Compound; Space group; System; Functional; Remark; Result
GaPd3Pt12; P4/mmm; neutral palladium-on-platinum antisite defect (PdPt) (site 4 of 5), 32-atom cell; r2SCAN meta-GGA; -; DOS near E_F (about ±0.4 eV) 1.210 states/eV per atom
Pt6Mg2B; Fm-3m; calcium substitutional on magnesium (CaMg), 1 in 8; HSE06 hybrid DFT; -; DOS near E_F (about ±0.4 eV) 0.373 states/eV per atom
Cu2AgSbTe4; I-42m; neutral silver vacancy (VAg), 40-atom cell; HISS; -; DOS near E_F (about ±0.4 eV) 0.240 states/eV per atom
LiZrMn2Se6; P-3m1; neutral Zr interstitial, 30-atom cell; r2SCAN+rVV10; -; "DOS near E_F (about ±0.4 eV) 0.357 states/eV per atom; spin polarisation in the vicinity of the Fermi level 72.74 %; net spin magnetic moment per cell 24.07 μB; max. atomic spin moment m_s 4.215 μB"
GaRh2LaGe; I4mm; neutral gallium-on-germanium antisite defect (GaGe), 25-atom cell; DFT (PBEsol); -; DOS near E_F (about ±0.4 eV) 0.498 states/eV per atom
Pt9Mg2Sb; P4/mmm; cadmium substitutional on magnesium (CdMg), 1 in 8; optPBE-vdW; -; DOS near E_F (about ±0.4 eV) 0.665 states/eV per atom
Sc3RhGa3Si2; P31m; Mg substituting for Sc, 1 in 9; HSE06 hybrid DFT; -; DOS near E_F (about ±0.4 eV) 0.217 states/eV per atom
Zn6Cu5Pt; Immm; -; HSE06 hybrid DFT; -; DOS near E_F (about ±0.4 eV) 0.221 states/eV per atom
Au3Pt; P-6m2; silver substitutional on platinum (AgPt), 1 in 9; HISS; doubtful; DOS near E_F (about ±0.4 eV) 0.332 states/eV per atom
BaNi2Ga2; Cmcm; -; r2SCAN meta-GGA; -; DOS near E_F (about ±0.4 eV) 0.598 states/eV per atom
Cu2Sb2Se5; -; neutral selenium vacancy (VSe) (next to 2 Cu) in a sheet, 36-atom cell; vdW-DF; -; DOS near E_F (about ±0.4 eV) 0.491 states/eV per atom
Y8Si5As; I-4; neutral silicon vacancy (VSi) (site 1 of 2), 28-atom cell; OFR2; -; DOS near E_F (about ±0.4 eV) 0.735 states/eV per atom
TaCaBa2O6; C2/m; neutral barium vacancy (VBa), 30-atom cell; r2SCAN+SOC; -; DOS near E_F (about ±0.4 eV) 0.923 states/eV per atom
ZrScSr2O6; P21/c; -; SOGGA; -; DOS near E_F (about ±0.4 eV) 0.877 states/eV per atom
LaCo5P3; Cmcm; -; PBEsol+U; -; DOS near E_F (about ±0.4 eV) 0.602 states/eV per atom
Zn8NbZr2Hf; Cm; neutral zinc vacancy (VZn) (site 3 of 4), 36-atom cell; HSE06 hybrid DFT; -; DOS near E_F (about ±0.4 eV) 0.723 states/eV per atom
V3Zr4N7; R3m; scandium substitutional on zirconium (Sc_Zr) (site 2 of 4), 25% Sc; HSE06 hybrid DFT; -; DOS near E_F (about ±0.4 eV) 0.320 states/eV per atom
MoNaCl6; R-3; neutral chlorine interstitial (Cl_i), 32-atom cell; MS-B86bl; -; "DOS near E_F (about ±0.4 eV) 0.316 states/eV per atom; spin polarisation in the vicinity of the Fermi level 91.63 %; net spin magnetic moment per cell 2.999 μB; max. atomic spin moment m_s 0.907 μB"
Ti4TaRu3Cu2; Cm; -; r2SCAN+SOC; -; DOS near E_F (about ±0.4 eV) 0.619 states/eV per atom
NbSr2O4; I4/mmm; neutral argon in an interstitial position (Ar_i), 35-atom cell; HSE06 hybrid DFT; -; DOS near E_F (about ±0.4 eV) 0.291 states/eV per atom
Ni3Co5Fe2; P3m1; manganese substitutional on iron (MnFe) (next to 3 Co, 6 Fe and 3 Ni), 25% Mn; DFT (PBEsol); -; "DOS near E_F (about ±0.4 eV) 1.355 states/eV per atom; spin polarisation in the vicinity of the Fermi level -24.00 %; net spin magnetic moment per cell 22.83 μB; max. atomic spin moment m_s 2.121 μB"
Bi2Zr6Mg; P31m; neutral magnesium-on-zirconium antisite defect (MgZr) (12-fold site), 27-atom cell; r2SCAN meta-GGA; -; DOS near E_F (about ±0.4 eV) 0.733 states/eV per atom
AlSc2Y; P4mm; indium substitutional on aluminum (InAl), 1 in 8; r2SCAN meta-GGA; -; DOS near E_F (about ±0.4 eV) 1.137 states/eV per atom
PtRhV6; Pm-3; palladium substitutional on rhodium (Pd_Rh), 1 in 4; HSE06 hybrid DFT; -; DOS near E_F (about ±0.4 eV) 0.756 states/eV per atom